First-principles data

Calculations on La3GeS2 (P-3m1) with r²SCAN+rVV10 yield a shear modulus of 40.7 GPa, a Young's modulus of 103 GPa, a Poisson ratio of 0.26, a density of 5.62 g/cm³, a hydrostatic bulk modulus of 71.5 GPa and a universal anisotropy index of 1.3.